First-principles data

DFT (r2SCAN) gives monoclinic As2 B8 Bi3 P2 Sb1 [Pm] (remark: doubtful) an electron band mass of 0.32 m0.
DFT-PBEsol predicts that a Zn-for-Pd substitution (next to 7 Mg, 6 Pd and 1 Sn) in monoclinic Mg5 Pd6 Sn1 [P2/m] (1/12 substitution) has a DOS near EF (about ±0.4 eV) of 0.357 states/eV per atom.
PET-OMat-S+D3(BJ) (machine-learned potential) predicts that a 2D sheet of rhombohedral Hf3 S8 Ti1 [R3̄m] (layer number N = 1) has a formation energy per atom of -1.52 eV/atom.
TM gives orthorhombic In2 Lu3 O1 Sc3 [Fmm2] a DOS near EF (about ±0.4 eV) of 0.957 states/eV per atom.
BEEF-vdW gives the (101) face of tetragonal Cu4 Pt5 W1 [P4/mmm] (10.9 Å slab) a DOS near EF (about ±0.2 eV) of 0.761 states/eV per atom.
DFT (LDA) gives a neutral C-site vacancy (site 1 of 3) in monoclinic C3 Ge8 Sn3 [Cm] (periodic cell with 42 atoms) a DOS near EF (about ±0.4 eV) of 0.173 states/eV per atom.
r2SCAN+D3(BJ)-ATM gives the (111) face of cubic Br6 K2 V1 [Fm3̄m] (5.9 Å slab) (remark: doubtful: the run may have ended in a false, metastable or unconverged electronic or spin state) a calculated band gap of 0.00 eV.
HSE12s predicts that a 2D sheet of triclinic Br1 I1 Nb1 Se2 [P1̄] (thickness of 4 layers) has a VBM depth below vacuum of 5.74 eV.